Computed values

crystal	space group	system	experiment	functional	remark	result
Ti3TaIn2	Cmmm, orthorhombic	-	-	r2SCAN+rVV10	-	volume 18 Å3/atom
LiBiTe2	R-3m, rhombohedral	-	-	HSE06	-	calculated minimum direct band gap 1.61 eV; calculated energy gap including spin-orbit interaction 0.46 eV
AlTi2O5	Cmcm, orthorhombic	-	-	HSE06	-	enthalpy of formation -3.1 eV atom⁻¹
SrIn2O4	Pnma, orthorhombic	(101) facet	-	r2SCAN	-	E_surf 1.4 J m-2
Sc3Cu2Ag	P4/mmm, tetragonal	-	-	r2SCAN+rVV10	-	density 5.78 g/cm³; decomposition energy (negative if stable) 2 meV per atom; E_coh per atom 4.27 eV atom⁻¹; total DOS at the Fermi energy 0.65 per eV per atom
Zr6PtSb2	P-62m, hexagonal	(11-21) facet	-	r2SCAN	-	E_surf 1.6 J m-2
NbV2O6	P1, triclinic	neutral vanadium vacancy	-	r2SCAN+U	-	total magnetic moment difference (cell with one vacancy minus perfect cell) 1 μB
MgPd2	Fd-3m, cubic	-	-	r2SCAN	-	volume 17 Å3/atom
La4PtO8	C2/m, monoclinic	(111) facet	-	r2SCAN+U+rVV10	-	ionization potential (IP) 3.7 eV
Cu5Ge2	Cmcm, orthorhombic	phosphorus in an interstitial position	-	r2SCAN	with one Cu atom pushed out of its site, sensitive to the k-mesh, with the framework broken	binding energy of a single interstitial P atom -0.43 eV
CuAl2O4	Fd-3m, cubic	(311) facet	-	r2SCAN	-	ΔE_ads of undissociated H2 at the r²SCAN level -0.23 eV
Fe3GaSi2	P6/mmm, hexagonal	neutral iron vacancy	-	r2SCAN	-	total magnetic moment difference (cell with one vacancy minus perfect cell) 2.28 μB
CuAu-I ordered In0.5Ga0.5As	P-4m2, tetragonal	-	In0.5Ga0.5As (alloy, F-43m): band gap 0.75 eV	G₀W₀@r2SCAN	-	calculated G0W0 band gap 0.70 eV
Al4SnC4	P63mc, hexagonal	-	-	r2SCAN	-	net magnetic moment μ 0.0 μ_B/atom
Be8PbSn7As12P4	P1, triclinic	(032) facet	-	r2SCAN	-	E_surf 0.9 J m-2
BaSrNdSbO6	F-43m, cubic	-	-	r2SCAN	-	enthalpy of formation -2.8 eV atom⁻¹